Computed values

When NiRhF4 (nickel rhodium fluoride) (space group P-1) is calculated with r²SCAN+U, the pressure coefficient of the band gap dE_g/dP is 10.3 meV/GPa, the theoretical V(dE_g/dV) is -1.04 eV, the theoretical logarithmic volume derivative of the minimum direct bandgap is -1.04 eV, the volume scaling exponent of the magnetic moment is 0.15 and the bulk modulus is 101 GPa.
When ScFe4Sb12 (scandium iron antimonide) (space group Im-3) is calculated with DFT-r2SCAN, the bulk elastic modulus is 74 GPa.
When RbPaCl6 (rubidium protactinium chloride) (space group R-3m) is calculated with r²SCAN+rVV10, the mean Bader atomic volume of rubidium is 29.4 Å3, the mean Bader atomic volume of protactinium is 17.5 Å3 and the mean Bader atomic volume of chlorine is 33.5 Å3.
We ran DFT-r2SCAN on ScMnZn4 (space group F-43m) and found that its 450 nm reflectance is 51 %, its 550 nm reflectance is 55 %, its 633 nm reflectance is 63 % and its 650 nm reflectance is 64 %.
We ran DFT-r2SCAN on Pd8Ge2Te (space group C2/m) and found that its interband part of Im ε(ω) at a photon energy of 0.5 eV is 74, its interband part of Im ε(ω) at a photon energy of 0.75 eV is 49, its interband part of Im ε(ω) at a photon energy of 1 eV is 29, its interband part of Im ε(ω) at a photon energy of 1.25 eV is 24, its interband part of Im ε(ω) at a photon energy of 1.5 eV is 21 and its interband part of Im ε(ω) at a photon energy of 2 eV is 17.
When AlCrSe3 (aluminum chromium selenide) (space group Cmc21) is calculated with r²SCAN+rVV10, the elastic constant C11 is 116 GPa, the elastic constant C12 is 17.5 GPa, the elastic constant C13 is 35.0 GPa, the elastic constant C22 is 42.1 GPa, the elastic constant C23 is 12.6 GPa and the elastic constant C33 is 131 GPa.
We ran DFT-r2SCAN on intermetallic SrIrAl (space group P4/nmm) and found that its formation enthalpy is -0.66 eV atom⁻¹.
When Y5SnSi2 (yttrium tin silicide) (space group I4/mcm) is calculated with DFT-r2SCAN, the maximum integrated spin magnetization within an atomic sphere is 0.17 Bohr magnetons.
We ran DFT-r2SCAN on LiUNbO6 (lithium uranium niobium oxide) (space group P21/c) and found that its elastic constant C46 is -8.0 GPa.
When Sc3SiC (space group Cmcm) is calculated with DFT-r2SCAN, the interband ε_2 averaged over 800–2500 nm is 13.
We ran DFT-r2SCAN on intermetallic La2Pd2Ag (space group P4/mbm) and found that its absolute value of the nuclear quadrupole coupling constant of palladium is 142 MHz, its highest Pd NQR frequency is 40.8 MHz, its V_zz at the Ag nucleus is 7.07 ×10²¹ V/m² and its Ag quadrupolar asymmetry parameter η_Q is 0.00.
We ran DFT-r2SCAN on intermetallic Sc6NiBi2 (space group P-62m) and found that its formation enthalpy is -0.55 eV atom⁻¹.
We ran DFT-r2SCAN on Ta5Ru6Cu (space group Immm) and found that its interband ε_2 averaged over 800–2500 nm is 41.
When Cs2RuCl4F2 (space group I4/mmm) is calculated with r²SCAN+rVV10, the Cs 5p orbital occupancy per atom is 6.0, the barycentre of the filled part of the Cs 5p band referenced to the valence band edge E_v is -6.93 eV, the Ru 4d orbital occupancy per atom is 6.0, the barycentre of the filled part of the Ru 4d band referenced to the valence band edge E_v is -3.50 eV, the Cl 3p orbital occupancy per atom is 5.5 and the barycentre of the filled part of the Cl 3p band referenced to the valence band edge E_v is -2.50 eV.
When Zr2MnIr4Si3 (zirconium manganese iridium silicide) (space group P-4m2) is calculated with DFT-r2SCAN, the total DOS at the Fermi energy calculated with SOC is 0.40 per eV per atom and the binding energy per atom relative to free atoms (SOC included) is 6.30 eV atom⁻¹.
When Cu2InSnS4 (space group I-42m) is calculated with DFT-r2SCAN, the colour parameter L* is 54, the CIELAB red-green coordinate a* is -8, the CIELAB yellow-blue coordinate b* is -6 and the CIELAB chroma is 10.